First-principles data

Crystal	System	Method	Remark	Result
gas-phase reaction SiH3Et → SiH2 + C2H6	-	ωB97M(2)//PBE0-D3(BJ)	-	molar enthalpy of reaction, Δ_rH_m, at 298 K 220.8 kJ mol⁻¹
zinc-blende gallium(III) arsenide	Pt<sub>Ga</sub>, net magnetization 1 μB (q = 0), 0 μB (q = -1)	HISS	the spin is unsure; a lower electronic state was found; such values missed their lab check	Franck–Condon relaxation energy in charge state 0 after a vertical transition from charge state -1 0.21 eV; dimensionless Huang–Rhys coupling constant S for the defect relaxing in charge state 0 from its charge -1 geometry 19; effective vibrational energy ħΩ of the charge 0 state along the 0/-1 configuration coordinate 11 meV; Franck–Condon relaxation energy in charge state -1 after a vertical transition from charge state 0 0.17 eV; dimensionless Huang–Rhys coupling constant S for the defect relaxing in charge state -1 from its charge 0 geometry 16; effective vibrational energy ħΩ of the charge -1 state along the 0/-1 configuration coordinate 10 meV
gas-phase dissociative electron attachment e⁻ + GaMe2(vinyl) → GaMe2 + C2H3⁻	-	CCSD(T)//ωB97X-D3(BJ)	not checked against measurements	thermochemical onset at 0 K 3.01 eV
TaN(001)–amorphous HfO<sub>2</sub>–TaN(001) junction with O added at an areal density of 4.8 nm⁻²	O atom (bonded to 2 Ta at 2.16 to 2.23 Å and 2 Hf at 2.22 to 2.31 Å; 1.8 Å from the defect's centre; 1.9 Å into the amorphous HfO2 from the electrode's outer plane) at an O vacancy (2.0 Å into the amorphous HfO2 from the electrode's outer plane) in a stack	r²SCAN ΔSCF	atoms' shifts narrowly missed their lab check; one small model of the interface; the stack has a lower, rebuilt form; includes a wider rearrangement of the stack; atoms move off their sites; a lower structure may be missing; the oxide's binding energies are probably too high	Fermi-level-referenced O 1s binding energy (calibrated with one measured line) 530.71 eV